{"compound": "amorphous indium gallium zinc oxide with an atomic ratio of In:Ga:Zn = 2:1:3", "system": "O atom (bonded to 3 In and 1 Zn at 2.09 to 2.39 Å), quenched, defect-free, sample ID 2", "method": "HSE06 on r2SCAN geometries", "remark": "such values missed their lab check; a learned potential made the glass", "nuclear quadrupole coupling constant C_Q of ¹⁷O [MHz]": -3.70}
{"compound": "Li/Ta co-substituted wurtzite AlN with cation-site fractions of 16.7% Li and 16.7% Ta", "system": "0 GPa, Al32Li8Ta8N48 quasirandom supercell, single configuration, one polar domain", "method": "r2SCAN+rVV10", "remark": "functionals disagree widely", "clamped-ion e33 [C/m2]": -0.31, "internal-strain part of the piezoelectric stress constant e33 [C/m2]": 3.77}
{"compound": "gas-phase dissociation Si(OMe)2(OtBu) → Si(OMe)(OtBu) + OCH3", "method": "ωB97M-V//ωB97X-D3(BJ)", "remark": "not checked against measurements", "dissociation energy at 0 K [eV]": 2.64}
{"compound": "elemental silicon", "system": "substitutional Cr atom (CrSi), charge 0, spin 1, about Td symmetry, nucleus: Cr with 4 Si at 2.44 to 2.45 Å, part of the defect and with the most spin", "method": "PBEsol on HSE06 geometries", "remark": "not checked against measurements; may be spin-contaminated", "⁵³Cr quadrupole coupling constant [MHz]": 0.00}
{"compound": "neutral hydrolysis of the Si-N bond in the silicon oxynitride cluster model Si(OSiH3)(NH2)2-NHSiH3 in water", "system": "neat H₂O, associative path, 3 added explicit H₂O", "method": "ωB97M-V/SMD//B3LYP-D4", "remark": "this method missed its lab check", "electronic energy of the reactant complex relative to the isolated reactants [kJ/mol]": -38.0, "electronic energy of the Si–O bond-forming first transition state with respect to the separated reactants [kJ/mol]": 33.4, "electronic energy of the first intermediate (adduct) relative to the separated reactants [kJ/mol]": -77.3, "electronic energy of the second transition state (hydrogen transfer) with respect to the isolated reactants [kJ/mol]": -23.8, "electronic energy of the second intermediate (adduct) relative to the isolated reactants [kJ/mol]": -30.1, "electronic energy of TS3 (H transfer) relative to the separated reactants [kJ/mol]": -25.0}
{"compound": "monoclinic zirconium(IV) oxide", "system": "vacancy–Mg complex (VO–MgZr), ground-state configuration in each charge state", "method": "DFT-HSE06", "remark": "not checked against measurements", "ΔV_rel (q = -2, E_F = E_V) [Å³]": -0.7, "relaxation volume in charge state -2 with the Fermi level at the conduction band minimum [Å³]": 0.5, "strain derivative of the defect formation energy, dE_f/dε, for biaxial tension in the (001) plane, q = -2, E_F at the VBM [meV/%]": -90, "dE^f/dε under [100] uniaxial tension, charge state -2, E_F = E_V [meV/%]": -77}
{"compound": "gaseous SiFClI2", "system": "name: chlorofluorodiiodosilane", "method": "ωB97X-D3(BJ)", "angle between two Si–I bonds [°]": 112}
{"compound": "Cu substituting for Al at the coincidence interface of RuAl(110) with Ti-terminated TiN(111)", "system": "most stable site, one solute atom per 1.64 nm², matched at 13:21 surface cells, rotated by 11.3°, TiN strained by 1.7% and -1.2%", "method": "DFT-r2SCAN", "remark": "an idealized interface, with no sites tried inside the TiN", "Voronoi volume of the Cu solute [Å³]": 14.2}